First-principles data

We ran DFT-r2SCAN on an In atom (bonded to 5 O; to 6 O without the defect; 2.51 Å from the defect) at an O vacancy holding two H (charge 0; as two H on metals; the missing O was bonded to 2 In, 1 Ga and 1 Zn; nearest metals Ga at 2.1 Å, In at 2.2 Å, Zn at 2.3 Å, In at 2.5 Å and Zn at 3.2 Å) in amorphous InGaZnO4 (remark: such values missed their lab check, which had only other elements; a learned potential made the glass; the sign means little, as η is near 1) and found that its ¹¹⁵In nuclear quadrupole coupling constant (C_Q) is 292 MHz and its quadrupolar asymmetry parameter ηQ is 0.98.